First-principles data

wurtzite BeTe (P6_3mc), gap: HSE06, wavelength: 498, thickness: 500
functional: r2SCAN with spin-orbit coupling, by independent particles and with the shift to HSE06's gap, at 498 nm
index of refraction at λ = 498 nm with spin–orbit interaction (if hν is below the direct bandgap): 2.82
SOC-included birefringence at 498 nm (if the photon energy is less than the direct gap): 0.049